Computed values

According to SCAN+rVV10, hexagonal Ir2SnPb (P-6m2, no. 187) has a ΔH_f of 0.04 eV/atom.
According to HSE06 hybrid DFT, orthorhombic NiRuAl3 (Cmme, no. 67) (2/2 superlattice) has a ΔH_f of -0.73 eV/atom.